First-principles data

Compound	Space group	System	Theory	Calculated band gap [eV]
orthorhombic InGa3P2As2	Pmm2, orthorhombic	under biaxial strain of -0.5% in the (001) plane	PBE0@PBE	2.13
tetragonal KScZr2O6	P4/mmm, tetragonal	lattice parameters set to KScTi2O6 values	DFT-PBE	1.79